Q: What does r2SCAN meta-GGA give for Fe₆ScSn₆ (P6/mmm)?
A: The abs. cross section per particle volume (small sphere in water, 400–700 nm) is 11 μm²/μm³ and the abs. cross section per particle volume (small sphere in water, 700–1350 nm) is 4.3 μm²/μm³.

Q: What does r²SCAN+U give for BaO₅₆P₄W₁₆ (C2/m)?
A: The ε2^inter(0.5 eV) is 6.8, the ε2^inter(0.75 eV) is 8.3, the ε2^inter(1 eV) is 10, the ε2^inter(1.25 eV) is 8.4, the ε2^inter(1.5 eV) is 1.5 and the ε2^inter(2 eV) is 0.15.

Task: estimate the r²SCAN + SOC result for Cl₄Cu₂Hg (P4̄2m).
Answer: valence-band spin-splitting energy 0.00 meV, VB spin-splitting coefficient α 0.12 eV Å, conduction-band spin splitting 0.00 meV and conduction band spin splitting parameter αc 0.15 eV Å

Q: What does r2SCAN meta-GGA give for Hf₇O₁₆Si (P1)?
A: The modulus of rigidity is 72.7 GPa, the Young's modulus is 191 GPa, the lateral contraction ratio ν is 0.32, the density is 9.46 g/cm3, the bulk modulus (K) is 167 GPa and the AU is 1.2.

Q: What does r²SCAN+rVV10 give for NH₄F (ammonium fluoride) (P6₃mc)?
A: The E_form is -1.0 eV per atom.
Experimentally, it has a formation enthalpy of -464 kJ/mol (solid, 298 K).

Q: What does r²SCAN+rVV10 give for ordered CsYbAs₀.₅P₀.₅ (P4mm)?
A: The plasma energy ħω_p is 0.64 eV, the vF,rms is 1.44 ×10⁵ m/s, the product of resistivity and mean free path is 367 ×10⁻¹⁶ Ω m², the min. plasma freq. is 0.48 eV, the maximum plasma frequency is 0.70 eV and the ρλ product along the best axis is 304 ×10⁻¹⁶ Ω m².

Task: estimate the r2SCAN meta-GGA result for TiV₂W (Fm3̄m).
Answer: plasma energy ħω_p 5.63 eV, vF,rms 4.49 ×10⁵ m/s, product of resistivity and mean free path 7.86 ×10⁻¹⁶ Ω m² and spin polarization of the current 14 %

Q: What does r2SCAN meta-GGA give for Zr2VGe2 (P4/mbm)?
A: The zz component of the Zr electric-field-gradient tensor in its principal axis system is 1.93 ×10²¹ V/m², the EFG asymmetry (Zr) is 0.36, the absolute value of eQV_zz/h at the zirconium nucleus is 8.20 MHz, the highest nuclear quadrupole resonance frequency of zirconium is 2.40 MHz, the zz component of the V electric-field-gradient tensor in its principal axis system is -0.57 ×10²¹ V/m² and the EFG asymmetry (V) is 0.83.

Q: What does r²SCAN+rVV10 give for Bi₂CaNi (P4/nmm)?
A: The plasma energy ħω_p is 5.39 eV, the vF,rms is 6.85 ×10⁵ m/s, the product of resistivity and mean free path is 13.9 ×10⁻¹⁶ Ω m², the min. plasma freq. is 1.81 eV, the maximum plasma frequency is 6.47 eV and the ρλ product along the best axis is 10.0 ×10⁻¹⁶ Ω m².

Q: What does r2SCAN meta-GGA give for ordered K₀.₅Na₁.₅CuAs (Pm)?
A: The electron density-of-states effective mass is 0.32 m_0, the effective density of states in the conduction band at 300 K is 4.6e+18 cm^-3, the energy of the next conduction band above the lowest one is 0.57 eV, the hole mass is 0.85 m_0, the m*_DOS,h is 2.2 m_0 and the valence band effective density of states Nv at 300 K is 7.9e+19 cm^-3.

Q: What does r2SCAN meta-GGA give for IrLa₂NiZn₄ (Amm2)?
A: The N(EF) with SOC is 0.47 per eV per atom and the E_coh (SOC) is 3.54 eV per atom.

Q: What does r²SCAN shifted to the HSE06 gap give for Li₄S₈Ti₃ (R3̄m)?
A: The refractive index perpendicular to the c axis at 589 nm is 3.92 and the refractive index nc at 589 nm is 3.07.